compound  system  functional  result
the reactant complex of the gas-phase ligand exchange Ni(CH2CHCH2)Cp + Al(N(CH3)2)3 → Ni(N(CH3)2)Cp + Al(CH2CHCH2)(N(CH3)2)2  singlet  ωB97X-D3(BJ)  d(Ni–C) for the bond broken by the reaction 1.94 angstrom; Mayer bond order (MBO) of the Ni–C bond cleaved during the reaction 2.01; d(Al–N) for the bond broken by the reaction 1.78 angstrom; Mayer bond order (MBO) of the Al–N bond cleaved during the reaction 1.12; d(Ni–N) for the bond formed by the reaction 4.23 angstrom; Mayer bond order of the Ni–N bond formed in the reaction 0.00
transition state of the gas-phase ligand exchange Ni(CH2CHCH2)Cp + In(CH3)3 → Ni(CH3)Cp + In(CH2CHCH2)(CH3)2  on the singlet surface  ωB97X-D3(BJ)  length of the breaking Ni–C bond 2.31 angstrom; bond order (Mayer) of the Ni–C bond undergoing cleavage 0.76; length of the breaking In–C bond 3.28 angstrom; bond order (Mayer) of the In–C bond undergoing cleavage 0.04; Ni···C separation in the nascent bond 1.91 angstrom; Mayer bond order of the forming Ni-C bond 1.01